First-principles data

zeta-Nb2O5, Fe in an interstitial position by r²SCAN (remark: this charge state isn't settled) → Bader charge of the Fe atom (defect charge +4) 1.83 e